Computed values

1. thortveitite-type In₂Si₂O₇: LDA calculated minimum vertical band gap 3.065 eV
2. Bi₂SSeTe, two-dimensional crystal, ε_biax = +1.5% in plane: PBE+D3(BJ) calculated minimum vertical band gap 1.329 eV